Calculated properties

Ti6As (P-31m)
functional: r2SCAN
volume per atom: 18.5 Å3/atom

Zn$_2$Fe (#63)
functional: PBEsol
remark: without LO-TO splitting
ω$_{max}$(Γ): 273 cm^-1

ZrAlGa2 (P4/mmm), on the lattice of ZrZnGa2
functional: PBEsol+SOC
density of states N(E) averaged over approximately E$_F$ ± 0.2 eV: 0.443 states/eV per atom
avg. Fermi velocity v$_F$: 7.137 10⁵ m/s

AlHfZrC (#164), lattice parameters set to ZrNbAlC values
functional: r2SCAN
electron-phonon resistivity at 300 K: 16.9 μΩ·cm

ordered TaW$_{0.5}$Mo$_{0.5}$ (#225)
functional: vdW-DF-cx
remark: without LO-TO splitting
ω$_{max}$(Γ): 222 cm^-1

Ti3Ir2NiAl3 (P-62m), +1.5% biaxial strain in the (0001) plane
functional: BEEF-vdW
density of states N(E) averaged over approximately E$_F$ ± 0.2 eV: 0.452 states/eV per atom
ΔE vs. the undeformed cell: 6.216 meV atom⁻¹
average in-plane stress (tensile positive): 4.379 GPa

TaVGe (Fmmm)
functional: PBEsol
density of states N(E) averaged over approximately E$_F$ ± 0.2 eV: 0.927 states/eV per atom
Hill shear modulus: 84.16 GPa
modulus of elasticity (Hill average): 220.2 GPa
intraband plasma frequency ω$_p$ (isotropic average): 3.476 eV
direction-averaged ρλ: 12.33 10⁻¹⁶ Ω m²
Hill-averaged Poisson ratio: 0.308

TeN$_2$ (#227)
functional: LDA
volume per atom: 25.5 Å3/atom

GaAl2BAs4 (R3m)
functional: r2SCAN+SOC
formation enthalpy: -0.30 eV/atom

ordered Zn$_{0.75}$Cd$_{0.25}$O (#215)
functional: r2SCAN
volume per atom: 12.9 Å3/atom

AgLaSrS$_3$ (#12)
functional: PET-OMAD-S (machine-learned potential)
volume per atom: 24.3 Å3/atom

A15 Mo3Sn (Pm-3n), -2% biaxial strain in the (001) plane
functional: r2SCAN
remark: without LO-TO splitting
ω$_{max}$(Γ): 265 cm^-1